Ca8N5 in F-43m | r2SCAN | calculated density 2.45 g/cm³ | decomposition energy (negative if stable) 45 meV per atom | cohesive energy per atom 4.02 eV per atom
KLi2FeF6 in I4mm | r²SCAN+U | calculated density 2.81 g/cm³ | decomposition energy (negative if stable) 72 meV per atom
TbNiSb in P63/mmc | r2SCAN | calculated density 8.89 g/cm³ | decomposition energy (negative if stable) 104 meV per atom | density of states at the Fermi level 0.40 per eV per atom
Lu4IrBi2 in I4/mcm | r2SCAN | calculated density 11.37 g/cm³ | decomposition energy (negative if stable) 22 meV per atom | cohesive energy per atom 5.01 eV per atom | density of states at the Fermi level 0.42 per eV per atom
RbLu3O4F2 in P-3m1 | r2SCAN | calculated density 8.00 g/cm³ | decomposition energy (negative if stable) 138 meV per atom | cohesive energy per atom 6.30 eV per atom
ordered CaTe0.5Se0.5 in P63/mmc | r2SCAN | calculated density 4.06 g/cm³ | decomposition energy (negative if stable) 34 meV per atom | cohesive energy per atom 4.33 eV per atom
BaPd2Ga in P63/mmc | r²SCAN+rVV10 | calculated density 7.51 g/cm³ | decomposition energy (negative if stable) 32 meV per atom | cohesive energy per atom 4.23 eV per atom | density of states at the Fermi level 0.47 per eV per atom
TaTe2Br6 in P-1 | r²SCAN+rVV10 | calculated density 5.19 g/cm³ | decomposition energy (negative if stable) 11 meV per atom | cohesive energy per atom 3.22 eV per atom
KAsF6 in R-3 | r2SCAN | calculated density 3.43 g/cm³ | decomposition energy (negative if stable) -243 meV per atom | cohesive energy per atom 3.77 eV per atom
SrFe(CN)4 in C2/m | r2SCAN | calculated density 2.32 g/cm³ | decomposition energy (negative if stable) 348 meV per atom | cohesive energy per atom 5.68 eV per atom
Zr3Al4C6 in R-3m | PBE | calculated density 4.72 g/cm³ | decomposition energy (negative if stable) 39 meV per atom | cohesive energy per atom 6.56 eV per atom | density of states at the Fermi level 0.17 per eV per atom
CoH3AsO6 in P21 | r²SCAN+rVV10 | calculated density 4.17 g/cm³ | decomposition energy (negative if stable) 47 meV per atom | cohesive energy per atom 4.06 eV per atom
LaWRu4Ge3 in I4mm | r2SCAN | calculated density 10.43 g/cm³ | cohesive energy per atom 5.89 eV per atom | density of states at the Fermi level 0.309 per eV per atom
strontium hydroxyfluoride (Sr(OH)F) in Cm | r²SCAN+rVV10 | calculated density 4.21 g/cm³ | decomposition energy (negative if stable) 46 meV per atom | cohesive energy per atom 4.82 eV per atom
barium cobalt orthosilicate (BaCoSiO4) in P63 | r²SCAN+U | calculated density 4.53 g/cm³ | decomposition energy (negative if stable) 8 meV per atom
MgAlO(OH)3 in Pm | r²SCAN+rVV10 | calculated density 3.04 g/cm³ | decomposition energy (negative if stable) 83 meV per atom | cohesive energy per atom 4.77 eV per atom
BeAl2SeS3 in R-3m | PBE | calculated density 3.24 g/cm³ | decomposition energy (negative if stable) 48 meV per atom | cohesive energy per atom 4.17 eV per atom
molybdenum trioxide (MoO3) in I4/m, no spin | r2SCAN | calculated density 4.51 g/cm³ | cohesive energy per atom 5.55 eV per atom [expt.: MoO3 (rhombic, Pnma): density 4.7 g/cm³, cohesive energy 5.5367 eV per atom (0 K)]
Tl2PbZrSe4 in C2/c | r2SCAN | calculated density 7.38 g/cm³ | decomposition energy (negative if stable) -9 meV per atom | cohesive energy per atom 3.83 eV per atom
vacancy-ordered double perovskite Cs2PtBr6 in Fm-3m | r2SCAN | calculated density 4.95 g/cm³ | decomposition energy (negative if stable) -148 meV per atom | cohesive energy per atom 2.91 eV per atom
KMnF4 in C2/c | r2SCAN | calculated density 3.30 g/cm³ | cohesive energy per atom 4.26 eV per atom
CsInO2 in I-42d | r²SCAN+rVV10 | calculated density 5.66 g/cm³ | decomposition energy (negative if stable) 14 meV per atom | cohesive energy per atom 4.01 eV per atom
cerium oxyfluoride (CeOF) in P4/nmm | r2SCAN | calculated density 6.25 g/cm³ | decomposition energy (negative if stable) 28 meV per atom | cohesive energy per atom 6.61 eV per atom
neptunium tetrafluoride (NpF4) in C2 | r2SCAN | calculated density 6.68 g/cm³ | decomposition energy (negative if stable) 95 meV per atom | cohesive energy per atom 5.48 eV per atom [expt.: NpF4 (monoclinic, ZrF4 type, C2/c): density 6.8 g/cm³]